Simulation summary

According to HSE06 + transition-state theory with a kT/h prefactor, a Si dangling bond (backed by two Si and one O) near the interface of HfSiO4 on Si(001) (0.7 Å into the Si from interface 1, the upper (001) face of Si against HfSiO4, total charge +1, reaction: Si-H → bare Si + H in a nearby bond) (remark: one path at one site in one model; this method missed its lab check) has a log10 k_−1 (k_−1 in s⁻¹, reverse step, ZPE-corrected) at 125 °C of 3.7 and a log10 k_−1 (k_−1 in s⁻¹, reverse step, ZPE-corrected) at 400 °C of 7.7.